Computed values

1. Ta2NbW3 [Cmmm], (010) surface, 6.8 Å film: PBEsol density of states within about 0.2 eV of the Fermi level 0.964 states/eV per atom
2. Ag₄Zn₅ (100) [I4/mmm], 12.4 Å thick film: r²SCAN+SOC density of states within about 0.2 eV of the Fermi level 0.273 states/eV per atom
3. TiAl₃ [I4/mmm], hafnium replacing titanium (Hf_{Ti}) (site 1 of 2), 25% Hf-doped: r2SCAN lattice constant a 3.880 Å, lattice constant c 33.82 Å, mean distance from the doped site to its 12 nearest neighbours 2.854 Å, change in volume per atom 2.210 %
4. Sc₃HfPd₄ (112̄0) [R3̄m], 11.6 Å thick film: HSE06 density of states within about 0.2 eV of the Fermi level 0.507 states/eV per atom
5. Mg₂LaPd₂ (100) [I4/mmm], 8.2 Å thick film: HSE06 theoretical band gap 0.00 eV
6. SrMg2InSn [I4mm]: r2SCAN lattice constant a 4.709 Å, lattice constant c 12.61 Å
7. orthorhombic ZnSiN₂, bismuth replacing zinc (Bi_{Zn}), substituted fraction x = 1/8: optB86b-vdW net spin moment of the cell 0.999 μB, largest spin moment on one atom 0.404 μB
8. Bi₂CN₁₇ [P1], near pair: r²SCAN+D3(BJ) (remark: doubtful: the reference from which the result counts may be unsound) interaction energy of the pair (negative for attraction) -1.565 eV
9. TaVCrC₂ (112̄0) [R3m], 5.9 Å thick film: PBEsol+DMFT theoretical band gap 0.00 eV
10. Ba₂WO₅ [Pnma], vanadium replacing tungsten, substituted fraction x = 1/4: r²SCAN+D3(BJ)-ATM net spin moment of the cell 1 μB, largest spin moment on one atom 0.289 μB
11. BaSr₂Mg₃O₆ [C2]: WC formation energy -2.77 eV/atom
12. MnP-type ZrTe: HSE06 density of states within about 0.4 eV of the Fermi level 0.346 states/eV per atom, shear modulus (Hill average) 52.71 GPa, Young's modulus (Hill average) 133.7 GPa, Poisson's ratio (Hill average) 0.268, longitudinal speed of sound in a polycrystal 4.713 km/s, transverse speed of sound in a polycrystal 2.651 km/s